Simulation summary

* Si₂Ge₃C (Imm2), external pressure of 10 GPa: GFN1-xTB (tight binding) cell volume per atom 17.8 Å^3/atom
* Sc2TiN3 (Immm): PET-OMAD-S (machine-learned potential) cell volume per atom 10.4 Å^3/atom